We ran DFT-r2SCAN on monoclinic B3AsO6 [#15] and found that its magnetization M is 0.00 μB/atom.
We ran DFT-r2SCAN on orthorhombic Hf2TaO2N [#38] and found that its magnetization M is 0.00 μB/atom.